| formula | case | functional | remark | ¹⁷O quadrupolar coupling constant C_Q [MHz] |
|---|---|---|---|---|
| low-density a-InGaZnO4 model with ρ = 5.24 g·cm⁻³ | O atom (bonded to 1 In and 2 Ga; 3.45 Å from the defect) at an O vacancy (charge +2; the missing O was bonded to 2 Ga and 1 Zn; nearest metals Zn at 2.3 Å, Ga at 2.5 Å, Ga at 2.7 Å, In at 3.3 Å and Ga at 3.8 Å) | HSE06 on r2SCAN geometries | such values missed their lab check; a learned potential made the glass; includes a lasting rearrangement of the glass | 2.90 |